Calculations on a W atom (bonded to 2 O at 2.15 to 2.18 Å and 9 W at 2.63 to 3.14 Å; in the electrode's outer plane) in a stack of amorphous Al2O3 between W(110) electrodes with 6.2 more O per nm² with LAK ΔSCF on r2SCAN geometries (remark: atoms' shifts narrowly missed their lab check; one small model of the interface; the stack has a lower, rebuilt form) yield a core-level W 4f7/2 binding energy (from the Fermi level, calibrated to one measured line) of 31.29 eV and a core-level W 4f binding-energy shift (relative to the mean line inside the electrode) of 0.10 eV.

Calculations on the first Si-N cleavage intermediate (silicon nitride cluster model Si(NHSiH<sub>3</sub>)<sub>2</sub>F-NHSiH<sub>3</sub>, etchant HF, aqueous) (3 further explicit waters, etchant at 1 mol/L, associative path; at this point: adduct) with B3LYP-D4/C-PCM yield a Si-N distance (bond to the leaving group) of 1.761 Å.